- trigonal B$_{2}$NP (space group #156): N12 softest optical mode frequency at q = 0 (negative if unstable) 281.4 cm⁻¹
- Cu2HgGeTe3Se (space group Cm): PET-MAD-S 1.6 (machine-learned potential) Voigt–Reuss–Hill shear modulus 20.54 GPa, Young's modulus (Voigt–Reuss–Hill average) 54.42 GPa, ω$_{max}$(Γ) of the simulation cell 229.0 cm⁻¹, Poisson's ratio from the Hill-averaged bulk and shear moduli 0.325, v$_{L}$ (polycrystal) 3.477 km s⁻¹, aggregate shear-wave velocity V$_{S}$ 1.771 km s⁻¹
- orthorhombic GeSi$_{3}$O$_{8}$ (space group #65): evGW0@r2SCAN calculated direct band gap 7.379 eV
- monoclinic lead silicide (Pb$_{2}$Si$_{3}$) (space group #12): PET-OMat-S (machine-learned potential) formation energy from the elements 0.34 eV atom⁻¹
- tetragonal Zr-In-Ga compound Zr$_{2}$InGa (space group #123): PET-OMat-S (machine-learned potential) (remark: without LO-TO splitting) highest-frequency Γ mode without LO–TO splitting 211 cm⁻¹
- trigonal yttrium scandium aluminum nitride (YScAlN$_{3}$) (space group #156), uniaxial strain ∥ [0001]: -1%: GGA-PBEsol average Poisson strain 0.202 %
- CaZn2GaSi (space group I4mm), on the lattice of SrZn2GaSi: HSE electronic density of states near the Fermi level (within about 0.2 eV) 0.191 states/eV per atom
- monoclinic Mg$_{2}$Hg$_{2}$S$_{2}$SeTe (space group #8): SG4 Voigt–Reuss–Hill shear modulus 13.29 GPa, Young's modulus (Voigt–Reuss–Hill average) 36.47 GPa, ω$_{max}$(Γ) of the simulation cell 338.5 cm⁻¹, mixing enthalpy with respect to Cm Hg$_{4}$S$_{2}$SeTe and Cm Mg$_{4}$S$_{2}$SeTe 17.42 meV/atom, Poisson's ratio from the Hill-averaged bulk and shear moduli 0.372, v$_{L}$ (polycrystal) 3.433 km s⁻¹
- hexagonal titanium palladium germanide (TiPdGe) (space group #189), under biaxial strain of +3.6% in the (0001) plane, other dimensions fixed: GGA-PBEsol softest optical mode frequency at q = 0 (negative if unstable) 71.98 cm⁻¹
- RbAgAu2Se2 (space group C2/m): LDA electron effective mass 0.30 m_e
- rhombohedral Sr$_{2}$AgO$_{2}$Br (space group #166): DSH calculated bandgap energy 5.39 eV
- tetragonal Au-Pd compound AuPd$_{3}$ (space group #139): r²SCAN density ρ 13.78 g/cc, average distance from each atom to its closest neighbor 2.800 angstrom, lattice parameter a 3.960 angstrom, lattice constant c 7.932 angstrom, avg. NN distance at the Pd site (12 neighbors) 2.802 angstrom